formula; space group; theory; volume [Å³/atom]
NdNi2Si; #63; r²SCAN; 16.6
NaPd3Sn2; #183; r²SCAN; 20.4